formula; symmetry; method; bulk modulus B [GPa]
CoNb4PdTi6; I4/mmm; DFT-PBEsol; 157
Nb2Ni3Pt6Sc; C2/m; SevenNet-l3i5 (machine-learned potential); 207
Pt5Sn2; P4/mmm; DFT-PBEsol; 199
In2SnBr2I2; C2/m; SevenNet-l3i5 (machine-learned potential); 10
Cs2CaCl2I2; I4/mmm; MACE-MPA-0 (machine-learned potential); 14
F6PbSr; Fm-3m; SevenNet-0 (machine-learned potential); 36
C2MoV3; P-3m1; DFT-PBEsol; 247
RbNa2AgS2; Pnnm; DFT-PBEsol; 14
NaLi3Te2; P-4m2; PBEsol+D3; 26
SrLaRu; Cmcm; DFT-PBEsol; 33
InPS2Se2; P1; PET-MAD-S 1.6 (machine-learned potential); 21
PtSb2Sr; Cmmm; PET-OMAD-S (machine-learned potential); 58
Ga5ScZn; P4/mmm; SevenNet-0 (machine-learned potential); 58
CdO6SnZn3; R3m; SevenNet-0+D3(BJ) (machine-learned potential); 136
SeSr4Te3; Cmmm; CAM-B3LYP; 37
Au3NaSe4Zr; P-43m; WC; 43